monoclinic Sn5BF13 (space group No. 14), fluorine monovacancy, crystallographic site 4e at (0.12, 0.02, 0.5), synthesis conditions most favoring the defect by r2SCAN+rVV10 with HSE06 band edges (remark: further charges may be stable) -> formation energy at the VBM for charge state +1 -1.69 eV, formation energy at the VBM for charge state 0 1.34 eV, formation energy at the VBM for charge state -1 4.40 eV
orthorhombic SnAg2TeSe2 (space group No. 36), selenium monovacancy, growth conditions giving the lowest defect formation energy by r2SCAN+rVV10 with HSE06 band edges (remark: further charges may be stable) -> formation energy at the VBM for charge state 0 0.89 eV
tetragonal ordered In0.5Al0.5P (space group No. 122), terbium at the indium position, growth conditions giving the lowest defect formation energy by r2SCAN with HSE06 band edges -> formation energy at the VBM for charge state 0 1.70 eV, formation energy at the VBM for charge state -1 4.41 eV, formation energy at the VBM for charge state -2 7.37 eV
rhombohedral AlCdSbTe (space group No. 160), cadmium monovacancy, growth conditions giving the lowest defect formation energy by r2SCAN+rVV10 with HSE06 band edges (remark: further charges may be stable) -> formation energy at the VBM for charge state -1 1.91 eV, formation energy at the VBM for charge state -2 2.71 eV
LaSe2 (space group P21/c), La vacancy, in the growth that favours it most by r2SCAN+rVV10 with HSE06 band edges (remark: further charges may be stable) -> formation energy at the VBM for charge state 0 1.87 eV, formation energy at the VBM for charge state -1 1.88 eV, formation energy at the VBM for charge state -2 1.90 eV, formation energy at the VBM for charge state -3 1.96 eV
CaGeO3 perovskite (space group No. 62), germanium monovacancy, growth conditions giving the lowest defect formation energy by r2SCAN with HSE06 band edges -> formation energy at the VBM for charge state +3 2.97 eV, formation energy at the VBM for charge state +2 4.08 eV, formation energy at the VBM for charge state 0 6.48 eV, formation energy at the VBM for charge state -3 11.51 eV, formation energy at the VBM for charge state -4 13.56 eV
triclinic Bi2La4O9 (space group No. 1), dysprosium at the lanthanum position, lattice site 1a (0 0 0), growth environment most favourable for its incorporation by r2SCAN with HSE06 band edges (remark: further charges may be stable) -> formation energy at the VBM for charge state 0 0.18 eV
orthorhombic VBiO4 (space group No. 60), promethium at the bismuth position, growth conditions giving the lowest defect formation energy by r2SCAN with HSE06 band edges -> formation energy at the VBM for charge state 0 0.25 eV